| crystal | space group | theory | lowest optical phonon frequency at Γ (imaginary shown as negative) [cm-1] |
|---|---|---|---|
| magnesium tin nitride (MgSnN2) | P3m1, No. 156 | r2SCAN+D3(BJ) | 134.4 |